bare Cu(111), ordered monolayer of the phosphonic acid C12H27O3P (R-PO(OH)2 → RPO3H* + ½ H2, R = dodecyl), 4.55 molecules per nm², 1 per cell by rev-vdW-DF2 (remark: this kind of calculation missed its lab check; such changes were mostly too negative) → change in work function on coating -1.04 eV
bare W(110), ordered monolayer of the amine C10H6F17N (R-NH2 → RNH2*, R = 1H,1H,2H,2H-perfluorodecyl), 2.83 molecules per nm², 1 per cell by rev-vdW-DF2 (remark: this kind of calculation missed its lab check; such changes were mostly too negative) → change in work function on coating -1.38 eV